Simulation summary

formula & symmetry & system & theory & remark & result \\
\hline
ordered In0.5Al0.5Sb & Cm & - & DFT-r2SCAN & doubtful & Fermi velocity averaged over the Fermi surface 8.913 10⁵ m/s \\
Ru3Cu & R-3m & on the lattice of CuAl3 & DFT-PBEsol & doubtful & Fermi velocity averaged over the Fermi surface 4.144 10⁵ m/s \\
As & Pm-3m & - & DFT-PBE & - & Fermi velocity averaged over the Fermi surface 16.48 10⁵ m/s \\
VN & P-6m2 & on the lattice of NbN & revPBE & - & Fermi velocity averaged over the Fermi surface 1.910 10⁵ m/s \\
ZrN & P63/mmc & -1.5% biaxial strain in the (11-20) plane & SCAN & doubtful & Fermi velocity averaged over the Fermi surface 4.800 10⁵ m/s \\
FeNi & Pm-3m & - & DFT-PBE & doubtful & Fermi velocity averaged over the Fermi surface 2.457 10⁵ m/s \\
GaInNSb & R3m & - & DFT-PBEsol & doubtful & Fermi velocity averaged over the Fermi surface 4.107 10⁵ m/s \\
ZrY2Ba & P-6m2 & -0.5% uniaxial strain along [1-100] & DFT-PBEsol & doubtful & Fermi velocity averaged over the Fermi surface 2.401 10⁵ m/s \\
hexagonal close-packed Zn & - & +2% uniaxial strain along [0001], other dimensions held & DFT-r2SCAN & doubtful & Fermi velocity averaged over the Fermi surface 14.97 10⁵ m/s; strain energy per atom 2.619 meV/atom \\
B2 AuLi & - & - & DFT-PBE & doubtful & Fermi velocity averaged over the Fermi surface 9.560 10⁵ m/s \\
Pb3Tl & Fm-3m & - & DFT-PBEsol & doubtful & Fermi velocity averaged over the Fermi surface 9.769 10⁵ m/s \\
AlTa & P4/mmm & - & DFT-PBE & - & Fermi velocity averaged over the Fermi surface 5.367 10⁵ m/s \\
MgCe & Pm-3m & - & MS2 & - & Fermi velocity averaged over the Fermi surface 0.873 10⁵ m/s \\
EuGe2-type CaSi2 & - & - & DFT-r2SCAN & doubtful & Fermi velocity averaged over the Fermi surface 6.493 10⁵ m/s \\
CrTaN2 & P4/mmm & - & DFT (LDA) & doubtful & Fermi velocity averaged over the Fermi surface 5.851 10⁵ m/s \\
TiMoN2 & P-3m1 & +1.5% biaxial strain in the (0001) plane & DFT-PBEsol & - & Fermi velocity averaged over the Fermi surface 3.315 10⁵ m/s; strain energy per atom 8.396 meV/atom; average in-plane stress (σxx + σyy)/2 (tensile > 0) 9.454 GPa \\